Calculated properties

Mo₂CrNi₃Si₃ (space group Pnma, No. 62) was studied in r2SCAN, where its rigidity modulus equals 102.2 GPa and its Young's modulus E equals 264 GPa.